{"compound": "PbTiO3/CaSnO3 interface on SrTiO3(001)", "method": "a dielectric-dependent hybrid + SOC", "hole barrier from PbTiO3 into CaSnO3 [eV]": 1.86, "calculated band gap of PbTiO3 [eV]": 2.41, "calculated band gap of CaSnO3 [eV]": 5.19}
{"compound": "face-centered cubic Pt(111)/trigonal HfS2(0001) stack", "method": "r2SCAN+rVV10 with HSE06 band edges", "remark": "this method failed a lab check: a barrier's change between two metals on one substrate", "electron Schottky barrier [eV]": 0.389, "hole Schottky barrier [eV]": 1.46}